Task: estimate the MACE-MPA-0 (machine-learned potential) result for Zr4CBi4 (space group I4/mmm).
Answer: volume per atom 32.5 Å^3/atom